Simulation summary

Compound, Space group, Theory, Enthalpy of formation [eV atom⁻¹]
Co3Hf2Si4, P2_1/c, DFT-r2SCAN, -0.71
Nb3Te4, P63/m, DFT-PBEsol, -0.51